DFT (LDA) gives rutile TiO2 ((111) film at -0.5% biaxial strain, space group C2/m) (remark: not checked against measurements) a strain-induced energy change ΔE from the zero-stress state of 1.9 meV per formula unit and an avg. in-plane stress (tensile +, compressive −) of -2.3 GPa.